Calculated properties

| compound | space group | functional | magnetic moment per atom [μ_B/atom] |
|---|---|---|---|
| LuAgSe2 | P-3m1 | r²SCAN+rVV10 | 0.0 |
| ZrCuSi2 | P4/nmm | GGA-PBE | 0.0 |